Simulation summary

The (Ga_Si–As_Si) defect complex in alpha-quartz SiO2 (spin-1/2 center with charge +1 and roughly C1 symmetry) was studied in r²SCAN on HSE06 geometries (remark: HSE06, which gave the structure, may spread the hole too far), where its summed spin population Σρ(As) equals 0.00 electrons, its summed spin population Σρ(Ga) equals -0.01 electrons, its summed spin population Σρ(O) equals 1.03 electrons and its summed spin population Σρ(Si) equals -0.02 electrons.

Within PBEsol on HSE06 geometries, the (S_O–Nb_Hf) defect complex in monoclinic HfO2 (charge -1, spin 1, on the O site with 3 Hf at a mean 2.08 Å, about C1 symmetry, nucleus: Hf with 6 O at 2.03 to 2.26 Å and 1 S at 2.53 Å, 3.48 Å from the atom with the most spin) is found to have an atomic spin population (Voronoi partitioning) of 0.015 electrons.

Within hybrid DFT (HSE06), the (V_Mg–Al_Mg) defect complex in MgO (charge +1, spin 1, about C2v symmetry, nucleus: O with 5 Mg at 2.02 to 2.06 Å, 3.05 Å from the atom with the most spin, mean of 2 alike) is found to have a ¹⁷O isotropic hyperfine coupling constant of -3.26 MHz, an anisotropic ¹⁷O hyperfine coupling constant b (A∥ = a + 2b) of -2.62 MHz, a CQ(¹⁷O) of -0.65 MHz, an asymmetry parameter of the electric-field-gradient (EFG) tensor of 0.86, an atomic spin population (Voronoi partitioning) of 0.057 electrons and a site-projected net spin of s character (PAW sphere) of 0.001 electrons.

The recoil ejection of MoF from the surface of monolayer of MoS2, then modified (S replaced by F: 2.9 per nm²) (kick along the outward normal to the group MoF as a whole with ligands that it shared with its neighbours, which has 5 Mo-S and 1 F-Mo bonds to the surface and whose Mo lies 1.53 Å below the highest atom, 1.40 nm² cell at 0 K, one trajectory after a recoil of 14.24 eV) was studied in r²SCAN molecular dynamics, where its magnetic moment summed over the atomic spheres of the MoF at 117.69 fs equals 2.86 Bohr magnetons, its magnetic moment summed over the atomic spheres of the MoF at 142.1 fs equals 3.56 Bohr magnetons, its magnetic moment summed over the atomic spheres of the MoF at 168.25 fs equals 3.76 Bohr magnetons, its magnetic moment summed over the atomic spheres of the MoF at 204.14 fs equals 3.88 Bohr magnetons and its magnetic moment summed over the atomic spheres of the MoF at 249.91 fs equals 4.00 Bohr magnetons.

Within optB88-vdW//rev-vdW-DF2, the reaction N2H4* → 2 NH2* on Ru(10-15) precovered with 2.4 Me-amd per nm² (1.69 nm² cell, Me-amd: N,N'-dimethylacetamidinate) (remark: the same calculation in rev-vdW-DF2 missed its lab check on clean surfaces' barriers; any barrier to entering the layer is left out) is found to have a transition-state energy relative to the gas-phase reactant of -1.15 eV.

the gas-phase ligand exchange Sn(N(CH3)2)4 + Si2H6 → SnH(N(CH3)2)3 + CH3N(CH3)SiH2SiH3 was studied in transition-state theory with Eckart tunneling on PBE0-D3(BJ)//ωB97X-D3(BJ) (remark: not checked against measurements), where its base-10 logarithm of the limiting high-pressure rate constant k∞ in cm³ molecule⁻¹ s⁻¹ at 100 °C equals -18.9, its base-10 logarithm of the limiting high-pressure rate constant k∞ in cm³ molecule⁻¹ s⁻¹ at 200 °C equals -18.1, its base-10 logarithm of the limiting high-pressure rate constant k∞ in cm³ molecule⁻¹ s⁻¹ at 300 °C equals -17.5 and its base-10 logarithm of the limiting high-pressure rate constant k∞ in cm³ molecule⁻¹ s⁻¹ at 400 °C equals -17.1.

ZnO [P63mc] (wurtzite phase, at a fixed hydrostatic pressure of −2 GPa) was studied in DFT (r2SCAN), where its a-axis lattice constant equals 3.255 Å and its lattice parameter c equals 5.242 Å.

Within r²SCAN ΔSCF on HSE06 geometries, a Ga atom (bonded to 4 As at 2.46 Å; 2.1 Å into the GaAs from the interface) in a stack of pseudomorphic AlAs/GaAs(001) (remark: atoms' shifts narrowly missed their lab check; one small model of the interface) is found to have a ΔBE(Ga 2p) vs. the GaAs interior mean of 0.06 eV.

Within optB88-vdW//rev-vdW-DF2, Al(CH3)I* → Al(CH3)* + I* on Al/Cu-terminated η2-CuAl(001) (axes b < c < a) (remark: the same calculation in rev-vdW-DF2 missed its lab check; the saddle has no imaginary mode on a rigid slab) is found to have an activation barrier relative to the adsorbed reactant of 0.24 eV.

Within hybrid DFT (HSE06), the (N_i–Mn_Ga) defect complex in GaN (charge -1, spin 2, about Cs symmetry, nucleus: Ga with 4 N at 1.91 to 1.97 Å, 3.26 Å from the atom with the most spin) is found to have a ⁶⁹Ga quadrupole coupling constant of -14.9 MHz, an asymmetry parameter of the electric-field-gradient (EFG) tensor of 0.18, an atomic spin population (Voronoi partitioning) of 0.006 electrons, a site-projected net spin of s character (PAW sphere) of 0.001 electrons, a local p-channel spin population (PAW-sphere projection) of 0.003 electrons and a d-projected spin magnetization within the atom's PAW sphere of 0.002 electrons.

Within r²SCAN+rVV10, the clean GaAs(110) surface after uptake of 17.7 O atoms/nm² (1.35 nm² supercell) (remark: a rebuilt layer, which a real surface needn't reach) is found to have a mean Bader charge before the modification, lifted surface Ga bonded to 4 O of the added atoms of 0.68 e and a mean Bader charge on the modified surface, lifted Ga bonded to 4 added O of 1.98 e.

bond scission in Si3H8* to give SiH3SiH2* and SiH3* on Si-terminated Mo3Si(110) with a pre-existing O adlayer of 17.0 atoms per nm² (supercell area of 1.35 nm²) was studied in harmonic transition-state theory on r²SCAN+rVV10//rev-vdW-DF2 (remark: the same calculation in rev-vdW-DF2 missed its lab check on clean surfaces' barriers; the layer has a lower arrangement that the search missed; the surface itself rearranges; the program warned about an electronic state; counts from the reactant's rearranged layer; the top may be too high, as its layer is in a higher form than the reactant's; the search may have missed a lower arrangement of the layer; may include a further rebuilding of the surface; no saddle, and the path may rise further), where its log10 of the reactive sticking coefficient at 300 °C, neglecting site blocking by the layer equals -25.3.

Within r²SCAN molecular dynamics, one impact of a neutral 35 eV Ar atom on clean Si(100)-p(2×2) with buckled dimers (impinging along the normal 0.1 Å from the centre of the widest gap in the top atoms, path 2.00 Å from Si at depth 1.4 Å and 0.10 Å from Si at depth 2.7 Å below the top, 0 K substrate) (remark: one trajectory, not a mean) is found to have a shortest distance reached between the projectile and any silicon atom of 1.48 Å and a maximum recoil energy of any Si target atom of 22.44 eV.

An O atom (bonded to 1 In, 1 Ga and 2 Zn; 2.53 Å from the defect) at interstitial H (charge -1; as H on metal; nearest metals Zn at 1.7 Å, Ga at 1.8 Å, In at 2.6 Å, Ga at 3.0 Å and Zn at 3.0 Å) in amorphous oxide with a metal composition of In:Ga:Zn = 2:1:3 was studied in LAK on r²SCAN geometries (remark: such values missed their lab check; a learned potential made the glass; usually not the lowest form at this charge), where its ¹⁷O C_Q equals -2.23 MHz.

the reaction ZrCl4(g) + 4 SiH2Cl2(g) → ZrSi2(s) + 2 SiCl2(g) + 8 HCl(g), per ZrCl4 consumed was studied in rev-vdW-DF2 (remark: this method missed its lab check, putting depositions too far uphill), where its reaction energy (electronic) equals 9.03 eV, its reaction free energy at 200 °C with each gas at 1 bar equals 5.75 eV, its reaction free energy at 300 °C with each gas at 1 bar equals 5.12 eV and its reaction free energy at 400 °C with each gas at 1 bar equals 4.48 eV.

a single Mg adatom at a close-packed step of Nb(110) was studied in transition-state theory on PBEsol (remark: the same calculation in r2SCAN+rVV10 missed its lab check on barriers), where its hopping rate per path for step descent at 25 °C equals 5500 s⁻¹, its hopping rate per path for step descent at 100 °C equals 310000 s⁻¹, its hopping rate per path for step descent at 250 °C equals 3e+07 s⁻¹ and its hopping rate per path for step descent at 400 °C equals 3.9e+08 s⁻¹.